First-principles data

According to r2SCAN+rVV10//rev-vdW-DF2, the step in which adsorbed CH$_2$C(C)CH$_2$ and adsorbed O react to give adsorbed CH$_2$C(C)CH and adsorbed OH on Ru(10$\bar{1}$1) (remark: the same calculation in rev-vdW-DF2 missed its lab check) has an E$_a$ relative to separately adsorbed reactants of 1.66 eV. According to RPBE//rev-vdW-DF2, the Langmuir–Hinshelwood step cyclo[CCHCH(O)CHCHCH](a) + O(a) → cyclo[CCCH(O)CHCHCH](a) + OH(a) over Mo(321) has an E$_a$ relative to separately adsorbed reactants of 1.21 eV. At the rev-vdW-DF2 level, the reaction Rh(acac)(CO)2* + H* → Rh(CO)2* + Hacac* on Rh(111) precovered with 10.2 H per nm² (1.57 nm² cell, Hacac: acetylacetone (enol), acac: acetylacetonate) (remark: this method missed its lab check on clean surfaces' barriers; the barrier may be too low, as DFT didn't follow the whole path; DFT didn't follow the whole path) shows an E$_a$ relative to separately adsorbed reactants of 1.69 eV. At the optB88-vdW//rev-vdW-DF2 level, the reaction CHCHCHCHC* + O* → CCHCHCHC* + OH* on Ir(211) (remark: the same calculation in rev-vdW-DF2 missed its lab check; the barrier may be far too high, as the path may not begin at the reactant's lowest pose) shows an E$_a$ relative to separately adsorbed reactants of 1.42 eV.